DFT results

cubic ZnN (F-43m), same cell size and shape as CoN by rMS-RPBEl -> reflectance at 589 nm 92.17 %, refractive index at 589 nm 0.287, extinction coefficient at 589 nm 3.610, refractive index at 193 nm 1.852, extinction coefficient at 193 nm 0.391
orthorhombic Pb3MgHg2Te6 (Cmmm) by PBEsol -> volume 30.1 Å³/atom
tetragonal Pd4Co5 (I4/mmm), nonmagnetic calculation by PBEsol -> density of states within about 0.2 eV of the Fermi level 2.781 states/eV per atom
Sr2ScPt4Ga3 (P-4m2) by r²SCAN -> calculated band gap 0.00 eV
tetragonal K2GaH5 (P4/mmm) by HSE06 (remark: doubtful: two programs disagree under PBEsol) -> mean distance to the nearest neighbour 2.016 Å, mean distance from the Ga site to its 6 nearest neighbours 1.778 Å
Cd3Mg2S3Te2 (I-4m2) by PBEsol -> shear modulus (Hill average) 14.91 GPa, Young's modulus (Hill average) 40.67 GPa, elastic constant C11 78.10 GPa, elastic constant C12 31.61 GPa, elastic constant C13 43.80 GPa
tetragonal Sr2LiAuO4 (P4/mmm) by PBEsol -> electron effective mass 1.05 m_e
tetragonal LiCdBN2 (I-4m2) by HSEsol -> volume 14.5 Å³/atom
rhombohedral ordered In0.75Ga0.25Se (R3m) by PET-MAD-S 1.6+D3(BJ) (machine-learned potential) -> formation energy -0.66 eV/atom
triclinic ScBiTe3 (P-1) by PBEsol -> formation energy -0.69 eV/atom
antiperovskite Ni3GaC by HSE06 -> Poisson's ratio (Hill average) 0.356, longitudinal speed of sound in a polycrystal 6.161 km/s, transverse speed of sound in a polycrystal 2.911 km/s, elastic Debye temperature 446.3 K
HfFeIr6 (Fm-3m) by r²SCAN (remark: not the ground state) -> magnetic moment 0.45 μB/atom
rhombohedral V3Cr3Sb2 (R32), at 5 gigapascals by r²SCAN -> change in volume -2.277 %
spinel germanium(IV) nitride, (110) in-plane biaxial strain of -2.4%, no out-of-plane cell relaxation by PBEsol -> electron effective mass 0.36 m_e
monoclinic Ge3Si4C3 (Cm), (100) in-plane biaxial strain of +1.5%, no out-of-plane cell relaxation by PBEsol -> density of states within about 0.2 eV of the Fermi level 0.107 states/eV per atom, energy relative to the unstrained cell 4.611 meV/atom, mean in-plane stress, positive in tension 3.451 GPa
orthorhombic FePtO3 (Cmmm) by TPSS (remark: doubtful: it includes the strain energy of another functional's geometry) -> formation energy -0.71 eV/atom